(213)-oriented CaLa2Se4 surface (I-42d, no. 122) by r2SCAN -> E_surf 0.64 J/m2